Computed values

Crystal; Theory; Segregation energy per defect [eV]; Boundary energy [J/m²]; Excess volume [Å]
Σ11(113) grain boundary in Cu with substitutional S at the loose site in a 3-fold supercell; PET-MAD (a learned potential); -0.188; 0.248; 0.584
Σ3 twist (110) copper grain boundary with an impurity C atom occupying interstice 1; PET-MAD (a learned potential); -0.306; 0.587; 0.338